GGA-PBEsol predicts that Mg4RhCu (I422, tetragonal) (+6.75% shear, axes [110] and [001]) (remark: without LO-TO splitting) has a highest zone-center phonon of 306 cm⁻¹.
GGA-PBEsol gives Hf2PtAu (Cmmm, orthorhombic) (remark: doubtful: it relaxed to a cell whose proportions differ from the given one's by over 8%; without LO-TO splitting) a highest zone-center phonon of 150 cm⁻¹.
HSE gives Y3GaAl2N6 (P3m1) (remark: without LO-TO splitting) a highest zone-center phonon of 815 cm⁻¹.
MACE-MPA-0 (machine-learned potential) predicts that SrCaSc2N2O2 (Pm, monoclinic) (remark: without LO-TO splitting) has a highest zone-center phonon of 510 cm⁻¹.